Calculated properties

BaZn2(BO3)2 (P2_12_12_1) by HSE06 -> theoretical minimum direct band gap 5.32 eV
AlSiO3 (P-31m) by r2SCAN -> theoretical minimum direct band gap 4.69 eV